Computed values

lanthanum nickel manganese oxide (La4NiMn3O12) (P-1)
functional: r2SCAN+U
net moment: 0.65 μB/atom

mercury tungsten oxide (Hg5W18O54) (P31m)
functional: HSE06 hybrid DFT
volume: 14.2 Å³/atom

Ag7Zn7Fe3GaO3F27 (P3)
functional: r2SCAN meta-GGA
energy of formation: -2.09 eV/atom

gadolinium tin oxide (Gd2SnO5) (Cm)
functional: r2SCAN+rVV10
volume: 13.9 Å³/atom